Calculated properties

compound, symmetry, system, functional, remark, result
the gas-phase dissociative electron attachment e⁻ + PdH2 → PdH⁻ + H, -, -, r²SCAN-D4//ωB97X-D3(BJ), "not checked against measurements; a species has a lower, rearranged form", thermochemical threshold energy at 0 K 0.06 eV
gas-phase dissociative ionization e⁻ + In(hfac) → In⁺ + hfac + 2 e⁻, -, hfac: hexafluoroacetylacetonato, B2GP-PLYP-D3(BJ)//ωB97X-D3(BJ), not checked against measurements, thermochemical threshold energy at 0 K 10.23 eV
3C-carborundum, "F4̄3m, no. 216", "V_C–V_C, 3C polytype, charge +1, spin 1/2, about Cs symmetry, nucleus: Si with 2 C at 2.02 Å and 3 Si at 2.38 to 2.63 Å, 2.63 Å from the atom with the most spin", DD-PBE0 on HSE06 geometries, the isotropic part lacks core polarization, isotropic ²⁹Si hyperfine coupling a 82.5 MHz; axial ²⁹Si hyperfine coupling b (A∥ = a + 2b) -8.26 MHz
gaseous Mo(NMe2)3⁺, -, "triplet, cation of: tris(dimethylamido)molybdenum", r²SCAN-D4//ωB97X-D3(BJ), a ground state's spin is unsure, electronic energy of the singlet relative to the triplet 0.31 eV
(NH)_S defect in isolated 1L 1T-HfS₂, -, -, r²SCAN+rVV10, not checked against measurements, "formation energy when neutral (from N2 gas, H2 gas and α-S) 0.01 eV"
alpha-Al2O3, R-3c, "interstitial P, charge +3, no free-carrier scattering, 1e20 defects/cm³, 300 K, relaxation-time approximation", r²SCAN + T-matrix and Boltzmann transport, this method missed its lab check on dopants that give free carriers; the defect's scattering is probably a little low, phonon frequency (below which 50% of the heat is carried) 3.8 THz; phonon mean free path (below which 50% of the heat is carried) 78 nm
interstitial hydrogen close to the interface of o-Hf₀.₅Zr₀.₅O₂(100) with amorphous SiO₂, -, "z = 2.7 Å into a-SiO₂ (z = 0 at interface 2), nearest bonded atoms 1 O at q = +1, 1 Si and 1 Zr at q = -1", HISS, one site in one model; its depth differs with its charge; the same calculation in HSE06 missed its lab check, transition level above valence band of orthorhombic Hf0.5Zr0.5O2 (+1/-1) 5.21 eV
low-density amorphous InGaZnO₄ (5.24 g/cm³), -, "Zn atom (bonded to 4 O; 2.40 Å from the defect) at an O vacancy (charge +2; the missing O was bonded to 1 In, 1 Ga and 1 Zn; nearest metals In at 2.3 Å, Zn at 2.4 Å, Ga at 2.8 Å, In at 3.1 Å and Ga at 3.4 Å)", LAK on r²SCAN geometries, such values missed their lab check; a learned potential made the glass, quadrupole coupling C_Q of ⁶⁷Zn 40.9 MHz
intermediate of the gas-phase oxidative addition Rh(C2H4)Cp + SiH2Cl2 → Rh(SiH2Cl)(C2H4)CpCl, -, off-path singlet with both the original and the newly formed bonds, ωB97M-V//ωB97X-D3(BJ), not checked against measurements, enthalpy at 298 K relative to the separated reactants -64.4 kJ/mol
the reaction CHNH2* → CHNH* + H* on N-terminated ε-TaN(10-11), -, -, rev-vdW-DF2, this method missed its lab check, activation barrier from the adsorbed reactant 0.73 eV
gaseous HfF4(thf)⁺, -, "doublet, in loosely held pieces, cation of: tetrafluoro(tetrahydrofuran)hafnium", ωB97X-D3(BJ), -, Hirshfeld charge on the Hf atom 1.09 e; least positive Hirshfeld charge on one F atom -0.26 e; most positive Hirshfeld charge on one F atom -0.24 e; Hirshfeld spin population on the Hf atom 0.00; Hirshfeld spin population on each F atom 0.00
boron monophosphide, "F4̄3m, no. 216", extrinsic (extra-plane) stacking fault on (111), DFT (r2SCAN), -, expansion normal to the fault 0.049 Å; step in an electron's potential energy across the fault (going towards the cation face) -0.093 eV